Simulation summary

LaCl3(10-10), top La atom (originally bonded to 8 Cl) carrying 3 Me2amd (the surface has 3 Cl fewer; Me2amd = N,N'-dimethylacetamidinate), 1.96 nm² cell by r2SCAN+rVV10 (remark: a state may be metastable) -> Bader charge of the La atom 2.14 e, total Bader charge of the ligands -1.86 e, outward displacement of the La atom 0.82 Å, length of the La atom's shortest bond to the surface 3.00 Å, number of the La atom's remaining bonds to the surface 4